Crystal, Symmetry, Case, Functional, Bulk modulus B [GPa]
Sr4PdCuZn2, P-6m2, on the lattice of Ba4PdCuZn2, rVV10, 10